Simulation summary

## gas-phase dissociative electron attachment e⁻ + Nb(vinyl)Cl4 → NbCl4 + C2H3⁻
r2SCAN-D4//ωB97X-D3(BJ) results
remark: not checked against measurements
thermochemical onset at 0 K: 1.54 eV

## gas-phase electron-impact dissociative ionization e + BH(NH3) → BH⁺ + NH3 + 2e
ωB97M-V//ωB97X-D3(BJ) results
remark: not checked against measurements; a ground state's spin is unsure
thermochemical onset at 0 K: 10.41 eV

## loss of H⁻ from SnH3(NH2) on gas-phase electron attachment to leave neutral SnH2(NH2)
PBE0-D3(BJ)//ωB97X-D3(BJ) results
remark: not checked against measurements
thermochemical onset at 0 K: 2.36 eV

## gas-phase dissociative ionization e⁻ + GaCl2(OtBu) → GaCl(OtBu) + Cl⁺ + 2 e⁻
B2GP-PLYP-D3(BJ)//ωB97X-D3(BJ) results
remark: not checked against measurements
thermochemical onset at 0 K: 17.07 eV

## the gas-phase dissociative ionization e⁻ + Hf(OtBu)4 → Hf(OtBu)3⁺ + OtBu + 2 e⁻
B2GP-PLYP-D3(BJ)//ωB97X-D3(BJ) results
remark: not checked against measurements
thermochemical onset at 0 K: 10.92 eV

## gas-phase dissociative ionization e⁻ + MgEt(OH) → MgEt⁺ + OH + 2 e⁻
PBE0-D3(BJ)//ωB97X-D3(BJ) results
remark: not checked against measurements
thermochemical onset at 0 K: 10.95 eV

## gas-phase electron-impact dissociative ionization e + FeF(CO)2 → FeF(CO)⁺ + CO + 2e
r2SCAN-D4//ωB97X-D3(BJ) results
remark: not checked against measurements; a ground state's spin is unsure
thermochemical onset at 0 K: 9.54 eV

## gas-phase dissociative electron attachment e⁻ + Zn(OiPr) → Zn + OiPr⁻
ωB97M-V//ωB97X-D3(BJ) results
remark: not checked against measurements
thermochemical onset at 0 K: -0.53 eV

## Br-loss channel forming NbO2⁻ in DEA to gaseous NbO2Br
B2GP-PLYP-D3(BJ)//ωB97X-D3(BJ) results
remark: not checked against measurements
thermochemical onset at 0 K: 2.53 eV

## Cl-loss channel forming PH2⁻ in DEA to gaseous PH2Cl
B2GP-PLYP-D3(BJ)//ωB97X-D3(BJ) results
remark: not checked against measurements
thermochemical onset at 0 K: 2.11 eV

## the gas-phase dissociative ionization e⁻ + Pd(hfac)2 → Pd(hfac)⁺ + hfac + 2 e⁻, hfac: hexafluoroacetylacetonato
r2SCAN-D4//ωB97X-D3(BJ) results
remark: not checked against measurements
thermochemical onset at 0 K: 12.29 eV

## the gas-phase dissociative ionization e⁻ + AlMe3(CO) → AlMe2(CO) + CH3⁺ + 2 e⁻
ωB97M-V//ωB97X-D3(BJ) results
remark: not checked against measurements
thermochemical onset at 0 K: 12.84 eV

## the gas-phase dissociative ionization e⁻ + SiMe(OH) → SiMe⁺ + OH + 2 e⁻
r2SCAN-D4//ωB97X-D3(BJ) results
remark: not checked against measurements
thermochemical onset at 0 K: 12.26 eV

## gas-phase ion-pair formation e⁻ + Ta(vinyl)Cl4 → TaCl4⁻ + C2H3⁺ + e⁻
r2SCAN-D4//ωB97X-D3(BJ) results
remark: not checked against measurements; a ground state's spin is unsure
thermochemical onset at 0 K: 9.70 eV

## loss of Cl⁻ from LaHCl2 on gas-phase electron attachment to leave neutral LaHCl
r2SCAN-D4//ωB97X-D3(BJ) results
remark: not checked against measurements
thermochemical onset at 0 K: 1.71 eV

## gas-phase ion-pair formation e⁻ + Ge(vinyl) → Ge⁺ + C2H3⁻ + e⁻
CCSD(T)//ωB97X-D3(BJ) results
remark: not checked against measurements
thermochemical onset at 0 K: 10.12 eV